Computed values

A free-standing 0.85 nm thick (110) film of AuAl₂ (space group #225) (4 atomic layers, 300 K, current along [001]) was studied in RPBE on rescaled r2SCAN geometries (remark: not checked against measurements), where its ballistic conductance per unit width equals 8.10 G₀/nm, its ballistic electrical conductance divided by cross-section area equals 0.728 ×10¹⁵ S/m², its ballistic G/A as a fraction of the bulk value equals 1.00 and its conductivity ratio σ/σ_bulk assuming equal, constant relaxation times equals 0.702. A free-standing 1.13 nm thick (110) film of CoSi2 (space group Fm-3m) (6 atomic layers, with 5 Cl atoms/nm² adsorbed in an ordered layer on the top face, 300 K, current along [1-10]) was studied in r2SCAN meta-GGA (remark: not checked against measurements), where its conductance per unit width in the ballistic limit (Fermi energy shifted by -0.2 eV) equals 7.14 G₀/nm, its conductance per unit width in the ballistic limit (Fermi energy shifted by -0.1 eV) equals 7.70 G₀/nm, its conductance per unit width in the ballistic limit (Fermi energy shifted by +0.1 eV) equals 8.99 G₀/nm and its conductance per unit width in the ballistic limit (Fermi energy shifted by +0.2 eV) equals 9.29 G₀/nm. A free-standing 3.03 nm thick (111) film of OsAl (space group #221) (35 atomic layers, both faces Al-terminated, 300 K, current along [10-1]) was studied in RPBE on rescaled r2SCAN geometries (remark: not checked against measurements), where its ballistic conductance per unit width equals 34.3 G₀/nm, its ballistic electrical conductance divided by cross-section area equals 0.868 ×10¹⁵ S/m², its ballistic G/A as a fraction of the bulk value equals 0.651 and its conductivity ratio σ/σ_bulk assuming equal, constant relaxation times equals 0.405. Within r2SCAN meta-GGA, a free-standing 2.95 nm thick (001) film of NbAs (space group #109) (20 atomic layers, unlike faces with the top one Nb-terminated, with 8.3 N atoms/nm² adsorbed in an ordered layer on the top face, 300 K, current along the more conductive in-plane <100> axis) (remark: not checked against measurements) is found to have a conductance per unit width in the ballistic limit (Fermi energy shifted by -0.2 eV) of 12.3 G₀/nm, a conductance per unit width in the ballistic limit (Fermi energy shifted by -0.1 eV) of 11.5 G₀/nm, a conductance per unit width in the ballistic limit (Fermi energy shifted by +0.1 eV) of 6.26 G₀/nm and a conductance per unit width in the ballistic limit (Fermi energy shifted by +0.2 eV) of 6.48 G₀/nm. Within RPBE on rescaled r2SCAN geometries, a free-standing 1.17 nm thick (001) film of TaAs (space group #109) (8 atomic layers, unlike faces with the top one Ta-terminated, with 8.4 F atoms/nm² adsorbed in an ordered layer on the top face, 300 K, current along the less conductive in-plane <100> axis) (remark: not checked against measurements) is found to have a ballistic conductance per unit width of 3.11 G₀/nm, a ballistic electrical conductance divided by cross-section area of 0.203 ×10¹⁵ S/m², a ballistic G/A as a fraction of the bulk value of 5.02 and a conductivity ratio σ/σ_bulk assuming equal, constant relaxation times of 3.37. A free-standing 2.23 nm thick (100) film of TaC (space group #225) (10 atomic layers, 300 K, current along [001]) was studied in RPBE on rescaled r2SCAN geometries (remark: not checked against measurements), where its ballistic conductance per unit width equals 25.8 G₀/nm, its ballistic electrical conductance divided by cross-section area equals 0.888 ×10¹⁵ S/m², its ballistic G/A as a fraction of the bulk value equals 0.957 and its conductivity ratio σ/σ_bulk assuming equal, constant relaxation times equals 0.857. Within PBEsol + non-self-consistent spin-orbit coupling on rescaled r2SCAN geometries, a free-standing 1.14 nm thick (001) film of TaP (space group I41md) (8 atomic layers, unlike faces with the top one Ta-terminated, with 9 N atoms/nm² adsorbed in an ordered layer on the top face, 300 K, current along the more conductive in-plane <100> axis) (remark: not checked against measurements) is found to have a conductance per unit width in the ballistic limit (Fermi energy shifted by -0.2 eV) of 8.34 G₀/nm, a conductance per unit width in the ballistic limit (Fermi energy shifted by -0.1 eV) of 7.82 G₀/nm, a conductance per unit width in the ballistic limit (Fermi energy shifted by +0.1 eV) of 4.51 G₀/nm and a conductance per unit width in the ballistic limit (Fermi energy shifted by +0.2 eV) of 4.18 G₀/nm. A free-standing 1.82 nm thick (001) film of HfSi2 (space group Cmcm) (10 atomic layers, 300 K, current along [100]) was studied in r2SCAN meta-GGA (remark: not checked against measurements), where its ballistic conductance per unit width equals 6.34 G₀/nm, its ballistic electrical conductance divided by cross-section area equals 0.270 ×10¹⁵ S/m², its ballistic G/A as a fraction of the bulk value equals 0.739 and its conductivity ratio σ/σ_bulk assuming equal, constant relaxation times equals 0.490. A free-standing 3.06 nm thick (11-20) film of WC (space group #187) (21 atomic layers, 300 K, current along [1-100]) was studied in r2SCAN meta-GGA (remark: not checked against measurements; magnetic here, unlike the bulk, perhaps spuriously; functionals differ widely on its moments), where its ballistic conductance per unit width equals 10.2 G₀/nm, its ballistic electrical conductance divided by cross-section area equals 0.258 ×10¹⁵ S/m², its ballistic G/A as a fraction of the bulk value equals 0.977, its conductivity ratio σ/σ_bulk assuming equal, constant relaxation times equals 0.804 and its majority-spin fraction of the ballistic conductance equals 54 %. A free-standing 1.42 nm thick (100) film of Mo₃Al (space group #223) (11 atomic layers, both faces Al/Mo-terminated, 300 K, current along the more conductive in-plane <100> axis) was studied in PBEsol on rescaled r2SCAN geometries (remark: not checked against measurements), where its ballistic conductance per unit width equals 9.51 G₀/nm, its ballistic electrical conductance divided by cross-section area equals 0.521 ×10¹⁵ S/m², its ballistic G/A as a fraction of the bulk value equals 0.936 and its conductivity ratio σ/σ_bulk assuming equal, constant relaxation times equals 0.697. A free-standing 0.68 nm thick (111) film of Pt (space group #225) (3 atomic layers, with 7.5 H atoms/nm² adsorbed in an ordered layer on the top face, 300 K, current along [1-21]) was studied in PBEsol + non-self-consistent spin-orbit coupling (remark: not checked against measurements), where its ballistic conductance per unit width equals 12.2 G₀/nm, its ballistic electrical conductance divided by cross-section area equals 1.39 ×10¹⁵ S/m², its ballistic G/A as a fraction of the bulk value equals 0.783, its conductivity ratio σ/σ_bulk assuming equal, constant relaxation times equals 0.680 and its ballistic conductance normalized to the clean-film value in the same crystallographic direction equals 0.892. Within r2SCAN meta-GGA, a free-standing 0.44 nm thick (110) film of Ru₂Al₃ (space group #139) (2 atomic layers, 300 K, current along [1-10]) (remark: not checked against measurements; magnetic here, unlike the bulk, perhaps spuriously; functionals differ widely on its moments) is found to have a ballistic conductance per unit width of 5.08 G₀/nm, a ballistic electrical conductance divided by cross-section area of 0.904 ×10¹⁵ S/m², a ballistic G/A as a fraction of the bulk value of 1.76, a conductivity ratio σ/σ_bulk assuming equal, constant relaxation times of 1.21 and a majority-spin fraction of the ballistic conductance of 46 %. Within PBEsol + non-self-consistent spin-orbit coupling on rescaled r2SCAN geometries, a free-standing 3.08 nm thick (100) film of TaN (space group Fm-3m) (14 atomic layers, 300 K, current along [001]) (remark: not checked against measurements; partly reconstructed from the ideal cut) is found to have a conductance per unit width in the ballistic limit (Fermi energy shifted by -0.2 eV) of 46.9 G₀/nm, a conductance per unit width in the ballistic limit (Fermi energy shifted by -0.1 eV) of 48.1 G₀/nm, a conductance per unit width in the ballistic limit (Fermi energy shifted by +0.1 eV) of 47.4 G₀/nm and a conductance per unit width in the ballistic limit (Fermi energy shifted by +0.2 eV) of 46.4 G₀/nm. Within r2SCAN meta-GGA, a free-standing 1.12 nm thick (111) film of RuAl (space group #221) (13 atomic layers, both faces Al-terminated, with 6.5 O atoms/nm² adsorbed in an ordered layer on the top face, 300 K, current along [10-1]) (remark: not checked against measurements) is found to have a conductance per unit width in the ballistic limit (Fermi energy shifted by -0.2 eV) of 12.1 G₀/nm, a conductance per unit width in the ballistic limit (Fermi energy shifted by -0.1 eV) of 11.8 G₀/nm, a conductance per unit width in the ballistic limit (Fermi energy shifted by +0.1 eV) of 9.95 G₀/nm and a conductance per unit width in the ballistic limit (Fermi energy shifted by +0.2 eV) of 9.34 G₀/nm. A free-standing 3.1 nm thick (111) film of Cu (space group #225) (15 atomic layers, with 9 O atoms/nm² adsorbed in an ordered layer on the top face, 300 K, current along [10-1]) was studied in RPBE on rescaled r2SCAN geometries (remark: not checked against measurements; functionals differ widely on its moments), where its conductance per unit width in the ballistic limit (Fermi energy shifted by -0.2 eV) equals 32.8 G₀/nm, its conductance per unit width in the ballistic limit (Fermi energy shifted by -0.1 eV) equals 33.2 G₀/nm, its conductance per unit width in the ballistic limit (Fermi energy shifted by +0.1 eV) equals 33.4 G₀/nm and its conductance per unit width in the ballistic limit (Fermi energy shifted by +0.2 eV) equals 32.8 G₀/nm. A free-standing 1.16 nm thick (010) film of Cu3Al (space group Pmmn) (with the a axis shorter than b, 9 atomic layers, both faces Al/Cu-terminated, 300 K, current along [100]) was studied in r2SCAN meta-GGA (remark: not checked against measurements), where its conductance per unit width in the ballistic limit (Fermi energy shifted by -0.2 eV) equals 14.5 G₀/nm, its conductance per unit width in the ballistic limit (Fermi energy shifted by -0.1 eV) equals 14.2 G₀/nm, its conductance per unit width in the ballistic limit (Fermi energy shifted by +0.1 eV) equals 13.2 G₀/nm and its conductance per unit width in the ballistic limit (Fermi energy shifted by +0.2 eV) equals 13.1 G₀/nm. A free-standing 0.76 nm thick (111) film of CoSi (space group #198) (12 atomic layers, unlike faces with the top one Co-terminated and cut 0.71 Å above the next Si layer, with 3 N atoms/nm² adsorbed in an ordered layer on the top face, 300 K, current along [1-21]) was studied in r2SCAN meta-GGA (remark: not checked against measurements; magnetic here, unlike the bulk, perhaps spuriously; functionals differ widely on its moments), where its conductance per unit width in the ballistic limit (Fermi energy shifted by -0.2 eV) equals 1.83 G₀/nm, its conductance per unit width in the ballistic limit (Fermi energy shifted by -0.1 eV) equals 1.18 G₀/nm, its conductance per unit width in the ballistic limit (Fermi energy shifted by +0.1 eV) equals 1.47 G₀/nm and its conductance per unit width in the ballistic limit (Fermi energy shifted by +0.2 eV) equals 1.26 G₀/nm. A free-standing 1.03 nm thick (0001) film of Pd₂Al₃ (space group #164) (10 atomic layers, both faces Al-terminated and cut 1.02 Å above the next Pd layer, 300 K, current along [11-20]) was studied in RPBE on rescaled r2SCAN geometries (remark: not checked against measurements), where its ballistic conductance per unit width equals 6.94 G₀/nm, its ballistic electrical conductance divided by cross-section area equals 0.514 ×10¹⁵ S/m², its ballistic G/A as a fraction of the bulk value equals 0.942 and its conductivity ratio σ/σ_bulk assuming equal, constant relaxation times equals 0.990. A free-standing 0.22 nm thick (0001) film of Re (space group P63/mmc) (1 atomic layer, 300 K, current along [11-20]) was studied in PBEsol on rescaled r2SCAN geometries (remark: not checked against measurements; the relaxation wasn't fully converged), where its ballistic conductance per unit width equals 10.6 G₀/nm, its ballistic electrical conductance divided by cross-section area equals 3.69 ×10¹⁵ S/m², its ballistic G/A as a fraction of the bulk value equals 3.20, its conductivity ratio σ/σ_bulk assuming equal, constant relaxation times equals 4.31 and its majority-spin fraction of the ballistic conductance equals 50 %. Within RPBE on rescaled r2SCAN geometries, a free-standing 0.83 nm thick (101) film of Al3Zr (space group I4/mmm) (D023 structure, 17 atomic layers, both faces Al-terminated and cut 0.49 Å above the next Al layer, 300 K, current along [1-1-1]) (remark: not checked against measurements) is found to have a ballistic conductance per unit width of 3.58 G₀/nm, a ballistic electrical conductance divided by cross-section area of 0.332 ×10¹⁵ S/m², a ballistic G/A as a fraction of the bulk value of 1.09 and a conductivity ratio σ/σ_bulk assuming equal, constant relaxation times of 0.467. A free-standing 1.4 nm thick (11-20) film of Ni₂Al₃ (space group #164) (7 atomic layers, 300 K, current along [0001]) was studied in RPBE on rescaled r2SCAN geometries (remark: not checked against measurements), where its conductance per unit width in the ballistic limit (Fermi energy shifted by -0.2 eV) equals 10.6 G₀/nm, its conductance per unit width in the ballistic limit (Fermi energy shifted by -0.1 eV) equals 10.2 G₀/nm, its conductance per unit width in the ballistic limit (Fermi energy shifted by +0.1 eV) equals 9.65 G₀/nm and its conductance per unit width in the ballistic limit (Fermi energy shifted by +0.2 eV) equals 9.59 G₀/nm. Within PBEsol + non-self-consistent spin-orbit coupling on rescaled r2SCAN geometries, a free-standing 0.66 nm thick (112) film of NbP (space group I41md) (6 atomic layers, unlike faces with the top one Nb-terminated, with 3.4 H atoms/nm² adsorbed in an ordered layer on the top face, 300 K, current along [1-10]) (remark: not checked against measurements) is found to have a ballistic conductance per unit width of 2.65 G₀/nm, a ballistic electrical conductance divided by cross-section area of 0.316 ×10¹⁵ S/m², a ballistic G/A as a fraction of the bulk value of 4.89 and a conductivity ratio σ/σ_bulk assuming equal, constant relaxation times of 2.12. Within RPBE on rescaled r2SCAN geometries, a free-standing 1.25 nm thick (110) film of OsSi (space group #221) (6 atomic layers, 300 K, current along [1-10]) (remark: not checked against measurements) is found to have a conductance per unit width in the ballistic limit (Fermi energy shifted by -0.2 eV) of 9.50 G₀/nm, a conductance per unit width in the ballistic limit (Fermi energy shifted by -0.1 eV) of 8.22 G₀/nm, a conductance per unit width in the ballistic limit (Fermi energy shifted by +0.1 eV) of 6.10 G₀/nm and a conductance per unit width in the ballistic limit (Fermi energy shifted by +0.2 eV) of 5.37 G₀/nm. A free-standing 1.43 nm thick (112) film of Pt₂Si (space group #139) (7 atomic layers, 300 K, current along [11-1]) was studied in RPBE on rescaled r2SCAN geometries (remark: not checked against measurements), where its conductance per unit width in the ballistic limit (Fermi energy shifted by -0.2 eV) equals 10.5 G₀/nm, its conductance per unit width in the ballistic limit (Fermi energy shifted by -0.1 eV) equals 10.1 G₀/nm, its conductance per unit width in the ballistic limit (Fermi energy shifted by +0.1 eV) equals 12.3 G₀/nm and its conductance per unit width in the ballistic limit (Fermi energy shifted by +0.2 eV) equals 13.1 G₀/nm. Within PBEsol on rescaled r2SCAN geometries, a free-standing 1.82 nm thick (111) film of Nb (space group Im-3m) (19 atomic layers, 300 K, current along [10-1]) (remark: not checked against measurements; functionals differ widely on its moments) is found to have a ballistic conductance per unit width of 15.0 G₀/nm, a ballistic electrical conductance divided by cross-section area of 0.644 ×10¹⁵ S/m², a ballistic G/A as a fraction of the bulk value of 0.337 and a conductivity ratio σ/σ_bulk assuming equal, constant relaxation times of 0.140. A free-standing 0.84 nm thick (100) film of PdSi (space group Pnma) (12 atomic layers, both faces Si-terminated and cut 0.97 Å above the next Pd layer, 300 K, current along [001]) was studied in PBEsol + non-self-consistent spin-orbit coupling on rescaled r2SCAN geometries (remark: not checked against measurements), where its conductance per unit width in the ballistic limit (Fermi energy shifted by -0.2 eV) equals 3.62 G₀/nm, its conductance per unit width in the ballistic limit (Fermi energy shifted by -0.1 eV) equals 3.23 G₀/nm, its conductance per unit width in the ballistic limit (Fermi energy shifted by +0.1 eV) equals 3.47 G₀/nm and its conductance per unit width in the ballistic limit (Fermi energy shifted by +0.2 eV) equals 4.25 G₀/nm. Within RPBE on rescaled r2SCAN geometries, a free-standing 0.57 nm thick (110) film of CuAl2 (space group I4/mcm) (5 atomic layers, both faces Al-terminated and cut 1.35 Å above the next Al layer, with 4.9 N atoms/nm² adsorbed in an ordered layer on the top face, 300 K, current along [001]) (remark: not checked against measurements) is found to have a conductance per unit width in the ballistic limit (Fermi energy shifted by -0.2 eV) of 2.09 G₀/nm. Within r2SCAN meta-GGA, a free-standing 0.46 nm thick (010) film of RhSi (space group #62) (3 atomic layers, 300 K, current along [001]) (remark: not checked against measurements; magnetic here, unlike the bulk, perhaps spuriously; functionals differ widely on its moments) is found to have a ballistic conductance per unit width of 3.05 G₀/nm, a ballistic electrical conductance divided by cross-section area of 0.509 ×10¹⁵ S/m², a ballistic G/A as a fraction of the bulk value of 2.13, a conductivity ratio σ/σ_bulk assuming equal, constant relaxation times of 2.42 and a majority-spin fraction of the ballistic conductance of 48 %. Within r2SCAN meta-GGA, a free-standing 1.18 nm thick (100) film of ScAl (space group #221) (7 atomic layers, both faces Al-terminated, 300 K, current along [011]) (remark: not checked against measurements) is found to have a ballistic conductance per unit width of 5.99 G₀/nm, a ballistic electrical conductance divided by cross-section area of 0.393 ×10¹⁵ S/m², a ballistic G/A as a fraction of the bulk value of 1.02 and a conductivity ratio σ/σ_bulk assuming equal, constant relaxation times of 1.05. Within PBEsol on rescaled r2SCAN geometries, a free-standing 1.43 nm thick (11-20) film of Cu₂Al₃ (space group #164) (7 atomic layers, 300 K, current along [0001]) (remark: not checked against measurements) is found to have a conductance per unit width in the ballistic limit (Fermi energy shifted by -0.2 eV) of 10.0 G₀/nm, a conductance per unit width in the ballistic limit (Fermi energy shifted by -0.1 eV) of 9.90 G₀/nm, a conductance per unit width in the ballistic limit (Fermi energy shifted by +0.1 eV) of 8.64 G₀/nm and a conductance per unit width in the ballistic limit (Fermi energy shifted by +0.2 eV) of 8.48 G₀/nm. Within PBEsol on rescaled r2SCAN geometries, a free-standing 1.14 nm thick (100) film of Rh (space group #225) (6 atomic layers, with 6.9 Cl atoms/nm² adsorbed in an ordered layer on the top face, 300 K, current along [001]) (remark: not checked against measurements; functionals differ widely on its moments) is found to have a ballistic conductance per unit width of 22.4 G₀/nm, a ballistic electrical conductance divided by cross-section area of 1.53 ×10¹⁵ S/m², a ballistic G/A as a fraction of the bulk value of 0.639, a conductivity ratio σ/σ_bulk assuming equal, constant relaxation times of 0.386 and a ballistic conductance normalized to the clean-film value in the same crystallographic direction of 0.794. Within r2SCAN meta-GGA, a free-standing 0.52 nm thick (0001) film of Pt₂Al₃ (space group #164) (5 atomic layers, both faces Al-terminated and cut 0.97 Å above the next Pt layer, 300 K, current along [1-100]) (remark: not checked against measurements) is found to have a ballistic conductance per unit width of 4.26 G₀/nm, a ballistic electrical conductance divided by cross-section area of 0.637 ×10¹⁵ S/m², a ballistic G/A as a fraction of the bulk value of 1.32 and a conductivity ratio σ/σ_bulk assuming equal, constant relaxation times of 1.10.